Computed values

hybrid DFT (HSE06) run on SrRu2P2 (space group I4/mmm), neutral Ru-on-P antisite, 25-atom cell, from the pure elements (remark: doubtful: it includes the strain energy of another functional's geometry) finished: formation enthalpy = 4.82 eV
WC run on BaLaAgS3 (space group C2/m), neutral Ba-on-La antisite, 36-atom cell, from the pure elements (remark: doubtful: it includes the strain energy of another functional's geometry) finished: formation enthalpy = 1.86 eV
DFT (r2SCAN) run on Cd3ZnS2Se2 (space group Cmm2), neutral Cd-on-Zn antisite, 32-atom cell, from the pure elements finished: formation enthalpy = 0.21 eV
DFT (PBEsol) run on FeCo3Ni3 (space group P63/m), neutral Fe-on-Ni antisite, 28-atom cell, from the pure elements finished: formation enthalpy = 0.45 eV
DFT (PBEsol) run on Zr5Sn3Si (space group P63/mcm), neutral Sn-on-Si antisite, 36-atom cell, from the pure elements finished: formation enthalpy = 1.27 eV
DFT (r2SCAN) run on GaAlAsSb (space group P3m1), neutral As-on-Sb antisite, 36-atom cell, from the pure elements finished: formation enthalpy = -0.76 eV
hybrid DFT (HSE06) run on Nb2CuC (space group P63/mmc), neutral Nb vacancy, 32-atom cell, from the pure elements (remark: doubtful: it includes the strain energy of another functional's geometry) finished: formation enthalpy = 3.75 eV
SevenNet-l3i5+D3(BJ) (machine-learned potential) run on Mg2SnGeN4 (space group Pc), neutral Sn vacancy, 32-atom cell, from the pure elements finished: formation enthalpy = 8.86 eV
DFT (r2SCAN) run on ScCo2C (space group P6222), neutral C-site vacancy, 36-atom cell, from the pure elements (remark: doubtful) finished: formation enthalpy = 0.77 eV
hybrid DFT (HSE06) run on Hf6NbC7 (space group R-3m), neutral O interstitial, 42-atom cell, from the pure elements (remark: doubtful: it includes the strain energy of another functional's geometry) finished: formation enthalpy = 1.21 eV
hybrid DFT (HSE06) run on NaSr3TaO6 (space group R-3c), neutral Ta-on-Na antisite, 44-atom cell, from the pure elements (remark: doubtful: it includes the strain energy of another functional's geometry) finished: formation enthalpy = 3.56 eV
N12 run on Ni2P2O7 (space group C2/m), neutral O vacancy (site 1 of 3), 33-atom cell, from the pure elements (remark: not the ground state; doubtful: it includes the strain energy of another functional's geometry) finished: formation enthalpy = 3.39 eV
optPBE-vdW run on RuCu2O5 (space group C2/m), neutral Ru-on-Cu antisite (4-fold site), 32-atom cell, from the pure elements (remark: doubtful: it includes the strain energy of another functional's geometry) finished: formation enthalpy = -0.51 eV
r²SCAN-L run on beta2-Na2UF6, neutral Na-site vacancy, 27-atom cell, from the pure elements (remark: doubtful: it includes the strain energy of another functional's geometry) finished: formation enthalpy = 3.53 eV
hybrid DFT (HSE06) run on Ag5BiTe6 (space group C2/m), neutral Te-site vacancy (site 2 of 2), 36-atom cell, from the pure elements (remark: doubtful: it includes the strain energy of another functional's geometry) finished: formation enthalpy = 0.04 eV
hybrid DFT (HSE06) run on Pd3NiSb8 (space group R-3), neutral interstitial C, 24-atom cell, from the pure elements (remark: doubtful: it includes the strain energy of another functional's geometry) finished: formation enthalpy = 3.76 eV